Computed values

* Sr2Cu(SeO3)2Cl2 (No. 14): HSE06 size of the largest magnetic moment inside any copper atomic sphere 0.77 μB
* Sr3Cu2O4Br2 (No. 139): HSE06 size of the largest magnetic moment inside any copper atomic sphere 0.66 μB
* Cs3CoI5 (No. 62): HSE06 size of the largest magnetic moment inside any cobalt atomic sphere 2.60 μB
* MnCrNbO6 (No. 102): HSE06 size of the largest magnetic moment inside any manganese atomic sphere 2.64 μB, size of the largest magnetic moment inside any chromium atomic sphere 2.40 μB
* Sr2CuRh3O8 (Cm): HSE06 size of the largest magnetic moment inside any copper atomic sphere 0.67 μB, size of the largest magnetic moment inside any rhodium atomic sphere 0.48 μB, size of the largest magnetic moment inside any oxygen atomic sphere 0.11 μB
* Sr2NiH5 (I4mm): HSE06 size of the largest magnetic moment inside any nickel atomic sphere 0.81 μB
* Na2SrVO(PO4)2 (Pnma): HSE06 size of the largest magnetic moment inside any vanadium atomic sphere 0.73 μB, size of the largest magnetic moment inside any oxygen atomic sphere 0.11 μB
* Sr6CaMn4O13 (P21): HSE06 size of the largest magnetic moment inside any manganese atomic sphere 3.11 μB